First-principles data

When ZnCoCr4O8 (F-43m, No. 216) (at T = 600 K) is calculated with r2SCAN+U, the third-order anharmonic force in classically sampled thermal configurations as a percent of the harmonic force is 21, the percentage of the inverse lifetime of heat-carrying phonons due to four-phonon collisions is 9 and the percentage contribution of tunneling to thermal conductivity is 3.

When Cs2GeSe4 (C2/m, No. 12) is calculated with r2SCAN+rVV10 (remark: without LO-TO splitting), the highest optical phonon frequency at Γ is 330 cm-1.

When ZnGaAlS4 (I-4) (at 300 K) is calculated with r²SCAN, the frequency ω at which the normalized cumulative κL reaches 50% is 48 cm-1 and the frequency ω at which the normalized cumulative κL reaches 90% is 83 cm-1.

We ran r2SCAN+U on pseudobrookite ferric titanate (at T = 300 K) and found that its median phonon mean free path for heat conduction is 88 nm, its median velocity of the phonons responsible for heat conduction is 3.8 km/s and its median lifetime of heat-carrying phonons is 14 ps.

We ran r²SCAN on SmZnPO (R-3m) and found that its ε_inf is 7.79, its ε0 − ε∞ is 9.93, its index of refraction is 2.79, its n_max − n_min is 0.158, its R (below Eg) is 0.223 and its αe is 11.4 Å³ per formula unit.

When CuFe2InSe4 (I-42m) is calculated with r²SCAN, the percentage change in lattice constant a for a volume change of 1% is 0.35 and the percent change in lattice parameter c per 1% change in volume is 0.30.

When Fe3Al2Si3 (P-1, No. 2) is calculated with r2SCAN+SOC (remark: The undoped crystal's own electrons and holes change the coefficient by 10 μV/K or more up to 10¹⁹ per cm³ at 600 K and up to 10²⁰ at 900 K, and the second set's often at heavier doping and lower temperature too. Those values hang on the gap, and on giving electrons and holes the same relaxation time. HSE06 gives these bands a gap of 1.00 eV), the undoped thermopower at 300 K with ∇T along the direction of best electrical conduction is 694 uV/K, the undoped thermopower at 600 K with ∇T along the direction of best electrical conduction is 348 uV/K, the undoped thermopower at 900 K with ∇T along the direction of best electrical conduction is 232 uV/K, the S (undoped, second-best conducting axis, 300 K) is 534 uV/K, the S (undoped, second-best conducting axis, 600 K) is 354 uV/K and the S (undoped, second-best conducting axis, 900 K) is 246 uV/K.

We ran r2SCAN+rVV10 on Ag2HgGeTe4 (I-4) and found that its volume per atom is 31.7 Å^3/atom.

When Cs2CuNbSe4 (Fddd, No. 70) is calculated with r2SCAN+rVV10, the E_f is -1.16 eV per atom.

We ran r2SCAN+rVV10 and r2SCAN on NH4NaSO4·2H2O (P212121, No. 19) and found that its largest longitudinal component of the piezoelectric stress tensor in any direction is 0.00 C/m², its highest longitudinal piezoelectric charge constant d is 0.3 pC/N, its absolute value of the hydrostatic piezoelectric charge coefficient is 0.0 pC/N, its maximum piezoelectric coupling k² for the thickness mode is 0.0 %, its maximum TSM electromechanical coupling k² is 0.0 % and its highest e31,f under substrate clamping is 0.03 C/m².

We ran r2SCAN+SOC on electrons in AgAuP3 (C2/m) (remark: The undoped crystal's own electrons and holes change the coefficient by 10 μV/K or more up to 10¹⁸ per cm³ at 300 K, up to 10¹⁹ at 600 K and up to 10¹⁹ at 900 K, and the second set's often at heavier doping and lower temperature too. Those values hang on the gap, and on giving electrons and holes the same relaxation time. r2SCAN usually makes a gap too narrow. HSE06 gives these bands a gap of 0.56 eV) and found that its maximum PF/τ at 300 K is 7.2 ×10¹⁰ W/(m K² s), its maximum PF/τ at 600 K is 23 ×10¹⁰ W/(m K² s) and its maximum PF/τ at 900 K is 41 ×10¹⁰ W/(m K² s).

We ran r²SCAN on LiNdGeO4 (Pbcn, No. 60) (at T = 300 K) and found that its lattice thermal conductivity (kL) is 4.6 W/(m·K), its lattice thermal conductivity without isotope scattering is 4.7 W/(m·K), its lattice thermal conductivity κL for 100 nm grains is 3.3 W/(m·K), its phononic thermal diffusivity is 1.7 mm²/s, its ρc_v is 2.65 MJ/(m³ K) and its heat-capacity-weighted relative anharmonic linewidth (% of phonon frequency) is 2.1.

We ran r²SCAN on CaZrGeO5 (P-1) and found that its 1D u_rms(Ca) at 298 K is 0.104 Å, its 1D u_rms(Zr) at 298 K is 0.067 Å, its 1D u_rms(Ge) at 298 K is 0.067 Å and its 1D u_rms(O) at 298 K is 0.090 Å.

When GaSnO(BO3) (Pnma, No. 62) (at T = 300 K) is calculated with r²SCAN, the third-order anharmonic force in classically sampled thermal configurations as a percent of the harmonic force is 13, the percentage of the inverse lifetime of heat-carrying phonons due to four-phonon collisions is 5 and the percentage contribution of tunneling to thermal conductivity is 5.

When GeSiS3 (P21/c) is calculated with r2SCAN+rVV10, the calculated band-gap energy is 2.33 eV.

We ran r²SCAN on Ag2BeGeS4 (I-4) and found that its 16 component of the elastic stiffness tensor in Voigt notation is -0.2 GPa.